With ωB97M-V//ωB97X-D3(BJ), we obtain for the gas-phase reaction WCl5 + Si(OCH3)(OSiH3)3 → W(CH3O)Cl4 + SiCl(OSiH3)3 (second reactant: a molecular model of a methoxy group; surface modeled: silica) (remark: not checked against measurements; strong spin-orbit coupling is left out) a Gibbs free energy of the products relative to the reactants at 100 °C and 1 bar of -33.5 kJ/mol, a Gibbs free energy of the products relative to the reactants at 200 °C and 1 bar of -34.5 kJ/mol, a Gibbs free energy of the products relative to the reactants at 300 °C and 1 bar of -35.5 kJ/mol and a Gibbs free energy of the products relative to the reactants at 400 °C and 1 bar of -36.5 kJ/mol.
With HISS, we obtain for Sr on Hf's site in HfO2 (Pca21) (net spin 2 μB at charge +2 and 1 μB at charge +1, in a metastable form at charge +1) (remark: the same atoms are lower as another defect; such values missed their lab check) a full width at half maximum of the emission band at 0 K for electron capture at charge +2 of 0.53 eV.
With DD-RSH-CAM, we obtain for substitutional Pb on the Zn site (Pb_Zn) in tetragonal ordered Mg0.5Zn0.5Se (P-4m2) (an ordered alloy) a ZPL position for electron capture by a center of charge +1 of 2.22 eV, a reorganization energy for electron capture by the q = +1 defect of 0.41 eV, a mean phonon energy ħω for electron capture at q = +1 of 27 meV, a lower bound to the Huang-Rhys S factor for electron capture at a centre in charge state +1 of 15.1, a configuration-coordinate crossing-point barrier for electron capture by the +1 charge state of 2.02 eV and a PL peak position for radiative electron capture by the +1 charge state of 1.82 eV.
With rev-vdW-DF2, we obtain for the band of the Si-O stretch of OH bonded to Si (mixed with the motion of the slab's own bonds; the higher in wavenumber of 2 such; one mode per cell) at the reacting site after the step O-HfI3* + H2S → O-HfI2(SH)* + HI (earlier: HfI4 binds at O-H and loses I as HI) on α-cristobalite SiO2(101) with 4.9 single silanols per nm² (1.6 nm² cell) (remark: the product may have lower forms) a d_avg of the bonds involved in the stretching mode of 1.625 angstrom.
Calculations on a shorted capacitor of wurtzite AlN (0001) between W(110) electrodes (8 cation planes thick, bcc W strained to fit the film, abrupt single-domain model, polarized from bottom to top, with one N vacancy in the layer of cation plane 7 from the bottom, one per 42 Å², neutral cell) with r²SCAN+rVV10 (remark: not checked against measurements) yield a post-relaxation distance from the vacant lattice site to the closest Al of 1.90 angstrom.
With HSE06 on r²SCAN geometries, we obtain for an O atom (bonded to 3 Ga; 3.44 Å from the defect) at interstitial H (charge -1; as H on metal; nearest metals Ga at 1.5 Å, Ga at 2.5 Å, Ga at 2.8 Å, Ga at 3.0 Å and Ga at 3.2 Å) in am-Ga2O3 (remark: such values missed their lab check; a learned potential made the glass; usually not the lowest form at this charge; includes a lasting rearrangement of the glass) a NQCC C_Q for ¹⁷O of 5.64 MHz.
Calculations on Co-doped Σ9 (221)[1-10] symmetric tilt grain boundary of fcc Ir (one solute atom per 0.89 nm²) with r²SCAN (remark: not checked against measurements) yield an E_seg^FS (substitutional site in bulk Ir → most stable site on either fracture surface, negative = bound) of -0.42 eV.
With rev-vdW-DF2, we obtain for Al(CH3)2 adsorbed on the CH3-precovered (7.9 nm⁻²), Al/Rh-terminated RhAl(110) surface (1.01 nm² cell) a sum of net atomic Bader charges over the adsorbate of 0.64 e, a ΔWF on adsorption of -0.15 eV and a highest-frequency harmonic mode of the adsorbate of 3047 1/cm.